{"formula": "(0001) face of bare ruthenium", "case": "ordered monolayer of the carboxylic acid C8H8O2 (R-COOH → RCOO* + ½ H2, R = benzyl), 3.17 molecules per nm², 1 per cell", "xc": "optB88-vdW on rev-vdW-DF2 geometries", "remark": "not checked against measurements", "ΔE_rxn per molecule (vs uncoated surface + gas, negative if favourable) [eV]": -2.04}
{"formula": "(111) face of bare nickel", "case": "ordered monolayer of the phosphonic acid C6H7O3P (R-PO(OH)2 → RPO3H* + ½ H2, R = phenyl), 3.21 molecules per nm², 1 per cell", "xc": "r²SCAN+rVV10 on rev-vdW-DF2 geometries", "remark": "not checked against measurements", "ΔE_rxn per molecule (vs uncoated surface + gas, negative if favourable) [eV]": -2.18, "bare-substrate work function [eV]": 5.04}
{"formula": "bare θ-TaN(0001), ending in Ta", "case": "ordered monolayer of the carboxylic acid C5H10O2 (R-COOH → RCOO* + ½ H2, R = butyl), 3.84 molecules per nm², 2 per cell", "xc": "rev-vdW-DF2", "remark": "not checked against measurements; the uncoated surface has a lower, rebuilt form; a carboxylate has bent over, and binds through its carbon too", "ΔE_rxn per molecule (vs uncoated surface + gas, negative if favourable) [eV]": -3.56, "area-normalized reaction energy with respect to the uncoated substrate and the vapor (negative values favorable) [eV/nm²]": -13.7}
{"formula": "unpassivated (110) face of rutile-structured TiO₂", "case": "ordered monolayer of the thiol C11H25NS (R-SH → RS* + H*, R = 11-aminoundecyl, H* on a surface anion), 3.49 molecules per nm², 2 per cell", "xc": "r²SCAN+rVV10 on rev-vdW-DF2 geometries", "remark": "not checked against measurements; sensitive to the slab's thickness; protons moved, so the layer isn't quite the equation's product", "ΔE_rxn per molecule (vs uncoated surface + gas, negative if favourable) [eV]": -1.91}
{"formula": "bare w-ZnO(101̄0)", "case": "ordered monolayer of the amine C10H6F17N (R-NH2 → RNH2*, R = 1H,1H,2H,2H-perfluorodecyl), 2.98 molecules per nm², 1 per cell", "xc": "BEEF-vdW on rev-vdW-DF2 geometries", "remark": "not checked against measurements", "ΔE_rxn per molecule (vs uncoated surface + gas, negative if favourable) [eV]": -2.08}
{"formula": "Si(111), with one OH on each top Si atom", "case": "ordered monolayer of the aminosilane C22H49NSi (O-H* + R-SiMe2(NMe2) → O-SiMe2R* + HNMe2, R = octadecyl), 3.13 molecules per nm², 2 per cell", "xc": "r²SCAN+rVV10 on rev-vdW-DF2 geometries", "remark": "not checked against measurements", "ΔE_rxn per molecule (vs uncoated surface + gas, negative if favourable) [eV]": -1.78}
{"formula": "(111) face of bare aluminum", "case": "ordered monolayer of the carboxylic acid C9H18O2 (R-COOH → RCOO* + ½ H2, R = octyl), 3.63 molecules per nm², 1 per cell", "xc": "BEEF-vdW on rev-vdW-DF2 geometries", "remark": "not checked against measurements; a thicker slab binds a little more weakly", "ΔE_rxn per molecule (vs uncoated surface + gas, negative if favourable) [eV]": -2.15}
{"formula": "(111) face of bare platinum", "case": "ordered monolayer of the phosphonic acid C2H7O3P (R-PO(OH)2 → RPO3H* + ½ H2, R = ethyl), 3.75 molecules per nm², 1 per cell", "xc": "optB88-vdW on rev-vdW-DF2 geometries", "remark": "not checked against measurements", "ΔE_rxn per molecule (vs uncoated surface + gas, negative if favourable) [eV]": -1.15}
{"formula": "bare tetragonal SrTiO3(001), SrO-ended", "case": "ordered monolayer of the phosphonic acid C10H6F17O3P (R-PO(OH)2 → RPO3H* + H*, R = 1H,1H,2H,2H-perfluorodecyl, H* on a surface anion), 1.65 molecules per nm², 1 per cell", "xc": "r²SCAN+rVV10 on rev-vdW-DF2 geometries", "remark": "not checked against measurements; protons moved, so the layer isn't quite the equation's product", "ΔE_rxn per molecule (vs uncoated surface + gas, negative if favourable) [eV]": -4.46}
{"formula": "(0001) face of bare cobalt", "case": "ordered monolayer of the phosphonic acid C12H24F3O3P (R-PO(OH)2 → RPO3H* + ½ H2, R = 12,12,12-trifluorododecyl), 3.17 molecules per nm², 1 per cell", "xc": "r²SCAN+rVV10 on rev-vdW-DF2 geometries", "remark": "not checked against measurements", "ΔE_rxn per molecule (vs uncoated surface + gas, negative if favourable) [eV]": -2.80, "bare-substrate work function [eV]": 5.11}
{"formula": "(100) face of bare copper", "case": "ordered monolayer of the thiol C11H25NS (R-SH → RS* + ½ H2, R = 11-aminoundecyl), 5.26 molecules per nm², 2 per cell", "xc": "BEEF-vdW on rev-vdW-DF2 geometries", "remark": "not checked against measurements; without the metal adatoms that real thiolates bind", "ΔE_rxn per molecule (vs uncoated surface + gas, negative if favourable) [eV]": -1.68}
{"formula": "bare RuAl(110) surface", "case": "ordered monolayer of the phosphonic acid C4H11O3P (R-PO(OH)2 → RPO3* + H2, R = butyl), 3.99 molecules per nm², 1 per cell", "xc": "rev-vdW-DF2", "remark": "not checked against measurements; r2SCAN+rVV10's magnetism here may be an artefact", "ΔE_rxn per molecule (vs uncoated surface + gas, negative if favourable) [eV]": -2.09, "area-normalized reaction energy with respect to the uncoated substrate and the vapor (negative values favorable) [eV/nm²]": -8.3, "bare-substrate work function [eV]": 4.96}
{"formula": "bare WC(0001), ending in W", "case": "ordered monolayer of the amine C12H27N (R-NH2 → RNH2*, R = dodecyl), 3.9 molecules per nm², 2 per cell", "xc": "rev-vdW-DF2", "remark": "not checked against measurements", "ΔE_rxn per molecule (vs uncoated surface + gas, negative if favourable) [eV]": -2.08, "area-normalized reaction energy with respect to the uncoated substrate and the vapor (negative values favorable) [eV/nm²]": -8.1, "bare-substrate work function [eV]": 5.16}
{"formula": "clean (001) surface of monoclinic WO₃", "case": "ordered monolayer of the carboxylic acid C12H22O2 (R-COOH → RCOO* + H*, R = undec-10-enyl, H* on a surface anion), 1.84 molecules per nm², 1 per cell", "xc": "BEEF-vdW on rev-vdW-DF2 geometries", "remark": "not checked against measurements; protons moved, so the layer isn't quite the equation's product", "ΔE_rxn per molecule (vs uncoated surface + gas, negative if favourable) [eV]": -1.52}
{"formula": "bare CoSi2(111), ending in a Si-Co-Si trilayer", "case": "ordered monolayer of the amine C8H19N (R-NH2 → RNH2*, R = octyl), 4.1 molecules per nm², 2 per cell", "xc": "optB88-vdW on rev-vdW-DF2 geometries", "remark": "not checked against measurements; not every molecule is bonded to the surface", "ΔE_rxn per molecule (vs uncoated surface + gas, negative if favourable) [eV]": -1.56}
{"formula": "bare Ag(111)", "case": "ordered monolayer of the carboxylic acid C13H10O2 (R-COOH → RCOO* + ½ H2, R = biphenyl-4-yl), 4.63 molecules per nm², 2 per cell", "xc": "r²SCAN+rVV10 on rev-vdW-DF2 geometries", "remark": "not checked against measurements", "ΔE_rxn per molecule (vs uncoated surface + gas, negative if favourable) [eV]": -1.27, "bare-substrate work function [eV]": 4.52}
{"formula": "clean (001) surface of monoclinic HfO₂", "case": "ordered monolayer of the thiol C7H8S (R-SH → RS* + H*, R = benzyl, H* on a surface anion), 3.79 molecules per nm², 2 per cell", "xc": "optB88-vdW on rev-vdW-DF2 geometries", "remark": "not checked against measurements; the surface may rebuild to a lower form", "ΔE_rxn per molecule (vs uncoated surface + gas, negative if favourable) [eV]": -2.01}
{"formula": "α-quartz SiO2(0001) with 9.7 geminal silanols per nm²", "case": "ordered monolayer of the aminosilane C11H19NSi (O-H* + R-SiMe2(NMe2) → O-SiMe2R* + HNMe2, R = benzyl), 1.95 molecules per nm², 2 per cell", "xc": "rev-vdW-DF2", "remark": "not checked against measurements", "ΔE_rxn per molecule (vs uncoated surface + gas, negative if favourable) [eV]": -0.84, "area-normalized reaction energy with respect to the uncoated substrate and the vapor (negative values favorable) [eV/nm²]": -1.6}
{"formula": "bare W(110)", "case": "ordered monolayer of the phosphonic acid C18H39O3P (R-PO(OH)2 → RPO3H* + ½ H2, R = octadecyl), 3.54 molecules per nm², 1 per cell", "xc": "optB88-vdW on rev-vdW-DF2 geometries", "remark": "not checked against measurements", "ΔE_rxn per molecule (vs uncoated surface + gas, negative if favourable) [eV]": -4.80}
{"formula": "bare NiAl(110) surface", "case": "ordered monolayer of the amine C12H27N (R-NH2 → RNH2*, R = dodecyl), 4.33 molecules per nm², 1 per cell", "xc": "BEEF-vdW on rev-vdW-DF2 geometries", "remark": "not checked against measurements", "ΔE_rxn per molecule (vs uncoated surface + gas, negative if favourable) [eV]": -1.28, "bare-substrate work function [eV]": 4.93}
{"formula": "bare α-Al2O3(1-102)", "case": "ordered monolayer of the alcohol C4H10O (R-OH → RO* + H*, R = butyl, H* on a surface anion), 4.11 molecules per nm², 1 per cell", "xc": "rev-vdW-DF2", "remark": "not checked against measurements", "ΔE_rxn per molecule (vs uncoated surface + gas, negative if favourable) [eV]": -2.06, "area-normalized reaction energy with respect to the uncoated substrate and the vapor (negative values favorable) [eV/nm²]": -8.5}
{"formula": "bare monoclinic ZrO2(001)", "case": "ordered monolayer of the carboxylic acid C5H10O2 (R-COOH → RCOO* + H*, R = butyl, H* on a surface anion), 3.73 molecules per nm², 1 per cell", "xc": "rev-vdW-DF2", "remark": "not checked against measurements; the surface may rebuild to a lower form; includes a rearrangement of the surface", "ΔE_rxn per molecule (vs uncoated surface + gas, negative if favourable) [eV]": -2.47, "area-normalized reaction energy with respect to the uncoated substrate and the vapor (negative values favorable) [eV/nm²]": -9.2}
{"formula": "(111) face of bare gold", "case": "ordered monolayer of the sulfonic acid C10H5F17O3S (R-SO3H → RSO3* + ½ H2, R = 1H,1H,2H,2H-perfluorodecyl), 2.29 molecules per nm², 1 per cell", "xc": "rev-vdW-DF2", "remark": "not checked against measurements; without the herringbone reconstruction", "ΔE_rxn per molecule (vs uncoated surface + gas, negative if favourable) [eV]": -0.63, "area-normalized reaction energy with respect to the uncoated substrate and the vapor (negative values favorable) [eV/nm²]": -1.4, "bare-substrate work function [eV]": 5.47}
{"formula": "bare GaN(101̄0) surface", "case": "ordered monolayer of the alcohol C18H38O (R-OH → RO* + H*, R = octadecyl, H* on a surface anion), 3.04 molecules per nm², 1 per cell", "xc": "BEEF-vdW on rev-vdW-DF2 geometries", "remark": "not checked against measurements", "ΔE_rxn per molecule (vs uncoated surface + gas, negative if favourable) [eV]": -3.29}
{"formula": "(111) face of bare iridium", "case": "ordered monolayer of the alcohol C18H38O (R-OH → RO* + ½ H2, R = octadecyl), 4.49 molecules per nm², 2 per cell", "xc": "BEEF-vdW on rev-vdW-DF2 geometries", "remark": "not checked against measurements; a thicker slab probably binds a little more strongly", "ΔE_rxn per molecule (vs uncoated surface + gas, negative if favourable) [eV]": -0.80}
{"formula": "bare AlN(101̄0) surface", "case": "ordered monolayer of the amine C18H39N (R-NH2 → RNH2*, R = octadecyl), 2.59 molecules per nm², 2 per cell", "xc": "optB88-vdW on rev-vdW-DF2 geometries", "remark": "not checked against measurements; protons moved, so the layer isn't quite the equation's product", "ΔE_rxn per molecule (vs uncoated surface + gas, negative if favourable) [eV]": -4.56}
{"formula": "Ge(111) with every atop Ge site capped by one H atom", "case": "ordered monolayer of the alkene C6H12 (Ge-H* + R-CH=CH2 → Ge-CH2CH2R*, R = butyl), 3.61 molecules per nm², 1 per cell", "xc": "r²SCAN+rVV10 on rev-vdW-DF2 geometries", "remark": "not checked against measurements", "ΔE_rxn per molecule (vs uncoated surface + gas, negative if favourable) [eV]": -1.69}
{"formula": "(110) face of bare tantalum", "case": "ordered monolayer of the phosphonic acid C11H23O3P (R-PO(OH)2 → RPO3H* + ½ H2, R = undec-10-enyl), 3.72 molecules per nm², 2 per cell", "xc": "r²SCAN+rVV10 on rev-vdW-DF2 geometries", "remark": "not checked against measurements", "ΔE_rxn per molecule (vs uncoated surface + gas, negative if favourable) [eV]": -4.21, "bare-substrate work function [eV]": 5.00}
{"formula": "H-terminated diamond(111), with one H on each top C atom", "case": "ordered monolayer of the alkyne C12H5F17 (C-H* + R-C≡CH → C-CH=CHR*, R = 1H,1H,2H,2H-perfluorodecyl), 2.61 molecules per nm², 1 per cell", "xc": "r²SCAN+rVV10 on rev-vdW-DF2 geometries", "remark": "not checked against measurements", "ΔE_rxn per molecule (vs uncoated surface + gas, negative if favourable) [eV]": -1.96}
{"formula": "(110) face of bare niobium", "case": "ordered monolayer of the carboxylic acid C13H26O2 (R-COOH → RCOO* + ½ H2, R = dodecyl), 5.21 molecules per nm², 2 per cell", "xc": "r²SCAN+rVV10 on rev-vdW-DF2 geometries", "remark": "not checked against measurements; a carboxylate has bent over, and binds through its carbon too", "ΔE_rxn per molecule (vs uncoated surface + gas, negative if favourable) [eV]": -4.16}
{"formula": "β-Si₃N₄(0001) surface with 6.0 OH/nm² and 6.0 NH/nm²", "case": "ordered monolayer of the silanetriol C11H27NO3Si (O-H* + R-Si(OH)3 → O-Si(OH)2R* + H2O, R = 11-aminoundecyl), 4 molecules per nm², 2 per cell", "xc": "r²SCAN+rVV10 on rev-vdW-DF2 geometries", "remark": "not checked against measurements; the silanes aren't cross-linked; the uncoated surface has a lower, rebuilt form", "ΔE_rxn per molecule (vs uncoated surface + gas, negative if favourable) [eV]": -1.40}
{"formula": "(0001) face of bare titanium", "case": "ordered monolayer of the carboxylic acid C5H10O2 (R-COOH → RCOO* + ½ H2, R = butyl), 5.39 molecules per nm², 2 per cell", "xc": "r²SCAN+rVV10 on rev-vdW-DF2 geometries", "remark": "not checked against measurements; r2SCAN+rVV10's magnetism here may be an artefact; a carboxylate has bent over, and binds through its carbon too; without spin, though the layer may be magnetic", "ΔE_rxn per molecule (vs uncoated surface + gas, negative if favourable) [eV]": -5.23}